Calculated properties

HSE06 predicts that Ti$_{7}$Nb$_{3}$ (110) (C2/m) (film 13.0 angstroms in thickness) has a work function of 3.88 eV.